formula	system	functional	remark	result
thermal ALD of HfN on Hf/N-terminated HfN(100) from HfF4, then NH3	doses: 10 Pa for 2 s then 100 Pa for 10 s, with 5 s purges	a mean-field microkinetic model on optB88-vdW//rev-vdW-DF2 (worse than guessing on published processes)	this model missed its lab check; the model lacks some of a nitride's states, so a lack of growth may be false; saturation is unsure, as dense layers rebuild the surface; no growth of HfN; that may be false, as this functional puts deposition too far uphill	net growth per cycle (GPC) of Hf at 400 °C 0.00 atoms/nm²; net growth per cycle (GPC) of N at 400 °C 0.00 atoms/nm²
thermal ALD of HfSi on Si-terminated HfSi(210) (axes b < c < a) from Hf(CH3)2Cp2, then SiH2Cl2	doses: 10 Pa for 2 s then 100 Pa for 10 s, with 5 s purges	a mean-field microkinetic model on RPBE//rev-vdW-DF2 (worse than guessing on published processes)	this model missed its lab check; the model has no sink for the precursor's carbon, so any that stays limits growth; no growth of HfSi; that may be false, as this functional puts deposition too far uphill	net growth per cycle (GPC) of Hf at 400 °C 0.00 atoms/nm²; net growth per cycle (GPC) of Si at 400 °C 0.00 atoms/nm²